{"compound": "iron nickel oxide (Fe2NiO3)", "space_group": "C2/m, #12", "method": "PBE+U", "volume [Å³/atom]": 10.2}
{"compound": "ScHfCu2", "space_group": "P4/mmm", "system": "+0.5% uniaxial strain along [100]", "method": "MACE-MPA-0 (machine-learned potential)", "volume [Å³/atom]": 17.1}